First-principles data

r2SCAN+rVV10 predicts that the etch step (*O)2SiF2 + MeOH(g) → (*O)SiF2(OCH3) + *OH (MeOH breaking the Si-O back bond) on hydroxylated (0001) surface of α-quartz SiO₂ with 9.7 geminal Si-OH groups per nm² (1.44 nm² cell) (remark: charges from the smooth valence density) has a total Bader charge of the atoms that came from the gas (at the transition state) of -0.04 e and a total Bader charge of the atoms that came from the gas (with the products adsorbed) of -0.10 e.
r2SCAN+rVV10 predicts that the etch step (*N)2(*NH)SiF + HF(g) → (*N)2SiF2···*NH2 (HF adding across the Si-N back bond (to *NH); biaxially strained by -4%) on β-Si₃N₄(0001) with surface group densities of 6.0 nm⁻² for NH₂ and 6.0 nm⁻² for NH (1.38 nm² cell) (remark: charges from the smooth valence density) has a total Bader charge of the atoms that came from the gas (at the transition state) of -0.24 e and a total Bader charge of the atoms that came from the gas (with the products adsorbed) of -0.37 e.